First-principles data

Formula, System, Theory, Remark, Result
BCl3(ads) on bare monoclinic-phase ZrO2(-111), "coverage 0.75 per nm², intact", rev-vdW-DF2//r²SCAN+rVV10, not checked against measurements, Ead (negative values indicate attraction to the surface) -2.53 eV
AlMe2Cl adsorbed on amorphous HfO2 with 6.7 F per nm², "coverage 0.84 per nm², intact", r²SCAN+rVV10, "not checked against measurements; one small patch, and a learned potential made the glass; counts from the monomer, though the vapour can be largely dimers; the surface is metastable, as it has a lower form", Ead (negative values indicate attraction to the surface) -2.03 eV
O2 adsorbed on Ru(0001), -, r²SCAN+rVV10//rev-vdW-DF2, "the same calculation in rev-vdW-DF2 missed its lab check; some starts fell apart, so it may be short-lived", "adsorption energy, with more negative values meaning stronger binding -0.82 eV; formation energy w.r.t. H2O(g) + H2(g) 4.15 eV"
freestanding MoS2 monolayer with adsorbed HfI4, "coverage 0.72 per nm², intact", RPBE-D3//r²SCAN+rVV10, not checked against measurements, Ead (negative values indicate attraction to the surface) -0.69 eV
Zr(NEtMe)4 adsorbed on bare AlN(10-10), "coverage 0.59 per nm², intact", rev-vdW-DF2//r²SCAN+rVV10, "not checked against measurements; partly dissociated, with a bond stretched by over 18%", Ead (negative values indicate attraction to the surface) -5.24 eV
BF3* on Rh(111), -, r²SCAN+rVV10//rev-vdW-DF2, the same calculation in rev-vdW-DF2 missed its lab check; the slab's lower magnetic state isn't used, "adsorption energy, with more negative values meaning stronger binding -0.34 eV; E_form (ref. HF(g), BH3(g), H2(g)) -4.63 eV"
HCl on bare (11-20)-oriented 4H-SiC, "coverage 0.93 per nm², intact", HSE06-D3//r²SCAN+rVV10, "the same calculation in r2SCAN+rVV10 missed its lab check; at best metastable, as a reacted form is lower in r2SCAN+rVV10", Ead (negative values indicate attraction to the surface) -0.57 eV
"TiCl4 precursor or gas species adsorbed on hydroxylated anatase TiO2(001), terminal OH site density 4.7/nm²", "coverage 0.78 per nm², intact", rev-vdW-DF2//r²SCAN+rVV10, not checked against measurements; the real surface's reconstruction is left out; a bond of the surface opens, Ead (negative values indicate attraction to the surface) -1.13 eV
Si(OEt)4 adsorbed on α-cristobalite SiO2(101) with 2.4 OSiMe3 and 2.4 OH per nm², "coverage 0.61 per nm², intact", ωB97M-V//r²SCAN+rVV10, not checked against measurements; one of several forms of this termination, Ead (negative values indicate attraction to the surface) -1.04 eV
"PH3 adsorbed on Si0.5Ge0.5(100), with OH on each dimer's Si and H on its Ge, on alternate sides of the row", "coverage 0.82 per nm², intact", RPBE-D3//r²SCAN+rVV10, not checked against measurements; one random arrangement of the alloy, Ead (negative values indicate attraction to the surface) -0.31 eV
AlMe2(OiPr) adsorbed on β-Si3N4(0001) with 6.0 NH2 and 6.0 NH per nm², "coverage 0.67 per nm², intact", RPBE-D3//r²SCAN+rVV10, "not checked against measurements; counts from the monomer, though the vapour can be largely dimers", Ead (negative values indicate attraction to the surface) -1.69 eV
iPrOH adsorbed on bare rutile SnO2(110), "coverage 0.78 per nm², intact", r²SCAN+rVV10 in VASP, depends on the slab's thickness, Ead (negative values indicate attraction to the surface) -2.12 eV
"atomic O adsorbed on W(110), with half a layer of O in threefold hollows (2×1)", coverage 0.88 per nm², vdW-DF2, not checked against measurements; a bond of the surface opens, Ead (negative values indicate attraction to the surface) -6.35 eV; adsorption energy referenced to half a gas-phase O2 molecule -3.66 eV
Cl2 on the bare surface of amorphous InGaZnO4, "coverage 0.86 per nm², intact", HSE06-D3//r²SCAN+rVV10, "not checked against measurements; partly dissociated, with a bond stretched by over 18%; one small patch, and a learned potential made the glass; at best metastable, as a reacted form is lower in r2SCAN+rVV10", Ead (negative values indicate attraction to the surface) -0.81 eV
SiF3CH3 adsorbed on Si-terminated NbSi2(10-12), -, rev-vdW-DF2, this method missed its lab check, "adsorption energy, with more negative values meaning stronger binding -0.31 eV; formation energy relative to CH4(g), SiH4(g), HF(g) and H2(g) -4.17 eV"
RuO4 on the fully Si–H terminated Si(111) surface, "coverage 0.87 per nm², intact", RPA@PBEsol//r²SCAN+rVV10, "not checked against measurements; at best metastable, as a reacted form is lower in r2SCAN+rVV10; a bond of the surface opens", Ead (negative values indicate attraction to the surface) -2.70 eV